1. orthorhombic CdHg2SSe2 (Imm2): Stillinger-Weber (force field) bulk modulus K 56 GPa